Calculated properties

Formula; Space group; Functional; Volume [Å³ per atom]
CaLaSn; I4/mmm; r2SCAN; 33.4
ScGeTe3; P21/m, No. 11; r²SCAN+rVV10; 29.7